First-principles data

- NdO4Sb in P21/c: DFT-r2SCAN volume 13 Å³ per atom
- AlPr2Sb4 in P-4m2: r²SCAN+rVV10 energy of formation -0.9 eV per atom